Task: estimate the HSE06+D3 result for GeF4 (C2/c).
Answer: ρ_calc 3.148 g/cc, mean nearest-neighbour distance 1.690 Å, β (conventional cell) 117.0 ° and ⟨dNN⟩ (Ge site, 4-fold coordination) 1.690 Å
As measured, GeF4 (I-43m) has a density of 3.148 g/cm³ (solid).

Q: What does DFT-r2SCAN give for Rb3AgH4 (Imm2)?
A: The ρ_calc is 3.467 g/cc, the mean nearest-neighbour distance is 2.154 Å, the lattice parameter a is 6.222 Å, the cell parameter along the b axis is 8.761 Å, the c is 6.472 Å and the Rb-site bond distance averaged over the first neighbor shell is 3.034 Å.

Q: What does DFT-HSE06 give for Ba2PbMoO6 (I4/m)?
A: The ρ_calc is 7.031 g/cc, the mean nearest-neighbour distance is 2.132 Å, the lattice parameter a is 6.029 Å, the c is 8.756 Å and the ⟨dNN⟩ (Pb site, 6-fold coordination) is 2.474 Å.

Q: What does DFT-r2SCAN give for AgCu2MnSe4 (Ama2)?
A: The ρ_calc is 5.639 g/cc, the mean nearest-neighbour distance is 2.407 Å, the lattice parameter a is 7.932 Å, the cell parameter along the b axis is 8.012 Å and the c is 11.23 Å.

Task: estimate the DFT-PBEsol result for NbGa12 (Im-3).
Answer: ρ_calc 6.942 g/cc, mean nearest-neighbour distance 2.779 Å, lattice parameter a 7.633 Å and ⟨dNN⟩ (Nb site, 12-fold coordination) 2.788 Å

Q: What does DFT-r2SCAN give for Sr2LiAuP2 (Pmm2)?
A: The ρ_calc is 5.337 g/cc, the mean nearest-neighbour distance is 2.730 Å, the lattice parameter a is 4.288 Å, the cell parameter along the b axis is 4.308 Å, the c is 14.86 Å and the ⟨dNN⟩ (Au site, 3-fold coordination) is 2.507 Å.

Q: What does DFT-r2SCAN give for Pt5AgSe (P4/mmm)?
A: The ρ_calc is 16.69 g/cc, the mean nearest-neighbour distance is 2.652 Å, the lattice parameter a is 3.928 Å, the c is 7.493 Å and the Pt-site bond distance averaged over the first neighbor shell is 2.821 Å.

Task: estimate the DFT-PBEsol result for Na3ClI2 (Imm2).
Answer: ρ_calc 2.588 g/cc, mean nearest-neighbour distance 2.804 Å, lattice parameter a 4.770 Å, cell parameter along the b axis 14.59 Å, c 6.605 Å and Na-site bond distance averaged over the first neighbor shell 2.700 Å

Q: What does DFT-PBEsol give for SmCoGa (P4/nmm)?
A: The ρ_calc is 8.099 g/cc, the mean nearest-neighbour distance is 2.582 Å, the lattice parameter a is 4.128 Å, the c is 6.716 Å and the ⟨dNN⟩ (Ga site, 4-fold coordination) is 2.390 Å.

Q: What does DFT-PBEsol give for Co2Ag2Ru3 (Cm)?
A: The ρ_calc is 11.18 g/cc, the mean nearest-neighbour distance is 2.523 Å, the lattice parameter a is 9.272 Å, the cell parameter along the b axis is 2.661 Å, the c is 7.667 Å and the β (conventional cell) is 90.88 °.

Q: What does DFT-r2SCAN give for Ba2PdIn7 (P-4m2)?
A: The ρ_calc is 6.852 g/cc, the mean nearest-neighbour distance is 3.050 Å, the lattice parameter a is 4.913 Å, the c is 11.89 Å and the ⟨dNN⟩ (Pd site, 4-fold coordination) is 2.826 Å.

Q: What does r2SCAN+D3(BJ) give for WSeTe (P1)?
A: The ρ_calc is 9.017 g/cc, the mean nearest-neighbour distance is 2.609 Å, the lattice parameter a is 6.773 Å, the cell parameter along the b axis is 6.981 Å and the c is 7.633 Å.